First-principles data

| compound | space group | case | theory | result |
|---|---|---|---|---|
| Mg5 S1 Se4 | Immm, orthorhombic | at p = 6 GPa | PBEsol | lowest ω_opt(Γ) (< 0 if imaginary) 91.28 cm-1; isotropic average of the lattice thermal conductivity tensor at room temperature 11.98 W m⁻¹ K⁻¹; directionally averaged lattice thermal conductivity at room temperature without isotope scattering 12.36 W m⁻¹ K⁻¹ |
| Cs1 H2 O3 P1 S1 | Cm, monoclinic | - | PBEsol | lowest ω_opt(Γ) (< 0 if imaginary) 70.71 cm-1 |
| GaAl2P3 | Pmn21 | - | PBEsol | lowest ω_opt(Γ) (< 0 if imaginary) 80.34 cm-1; isotropic average of the lattice thermal conductivity tensor at room temperature 35.02 W m⁻¹ K⁻¹; directionally averaged lattice thermal conductivity at room temperature without isotope scattering 35.66 W m⁻¹ K⁻¹ |
| La2 Mn2 O3 Te2 | I4/mmm, tetragonal | ε_biax = -2.4% in the (100) plane | r2SCAN | lowest ω_opt(Γ) (< 0 if imaginary) 61.88 cm-1 |
| Ta2V3Re | R-3m | - | r2SCAN | lowest ω_opt(Γ) (< 0 if imaginary) 146.4 cm-1 |
| L10 CoPt | P4/mmm | +2% uniaxial strain along [001] | r2SCAN | lowest ω_opt(Γ) (< 0 if imaginary) 148.6 cm-1 |
| Cr1 In1 O2 | R3̄m, rhombohedral | biaxially strained by +1.5% in the (112̄0) plane, cell otherwise fixed | MACE-MPA-0 (machine-learned potential) | lowest ω_opt(Γ) (< 0 if imaginary) -47.59 cm-1 |
| As3 Bi1 In4 | P4̄3m, cubic | - | PBEsol+D3 | lowest ω_opt(Γ) (< 0 if imaginary) 30.77 cm-1 |
| Al1 Au1 | P6̄m2, hexagonal | - | HSE06 | lowest ω_opt(Γ) (< 0 if imaginary) 186.5 cm-1 |
| Ga4 N1 P2 Sb1 | P3m1, trigonal | - | HSE06 | lowest ω_opt(Γ) (< 0 if imaginary) 46.18 cm-1 |
| Si4 Ta3 Te4 Zr1 | I4mm, tetragonal | ε_biax = +1.2% in the (001) plane | r²SCAN+D3(BJ) | lowest ω_opt(Γ) (< 0 if imaginary) 71.18 cm-1 |
| Ba1 Ga2 S2 Se2 | Cccm, orthorhombic | - | PET-OMAD-S (machine-learned potential) | lowest ω_opt(Γ) (< 0 if imaginary) 36.36 cm-1; isotropic average of the lattice thermal conductivity tensor at room temperature 2.230 W m⁻¹ K⁻¹; directionally averaged lattice thermal conductivity at room temperature without isotope scattering 2.265 W m⁻¹ K⁻¹ |